[r2SCAN on HSE06 geometries] 2H-AlN, Li dopant on an Al site (Li_Al), charge +1, spin 3/2, about C3v symmetry, nucleus: Al with 4 N at 1.87 to 1.91 Å, 3.14 Å from the atom with the most spin, mean of 3 alike (remark: the isotropic part lacks core polarization): ²⁷Al Fermi contact coupling A_iso = -2.96 MHz, b(²⁷Al) = (A_∥ − A_iso)/2 = 0.38 MHz
[PBEsol on HSE06 geometries] α-Al2O3 (space group R-3c), Be on Al's site, charge +1, spin 1, about C1 symmetry, nucleus: Al with 6 O at 1.84 to 2.02 Å, 1.98 Å from the atom with the most spin (remark: the isotropic part lacks core polarization): ²⁷Al Fermi contact coupling A_iso = -10.9 MHz, b(²⁷Al) = (A_∥ − A_iso)/2 = -0.18 MHz